First-principles data

| formula | space group | method | density of states within about 0.2 eV of the Fermi energy [states/eV per atom] |
|---|---|---|---|
| MoTi3N2 | Imm2 | PBE | 0.697 |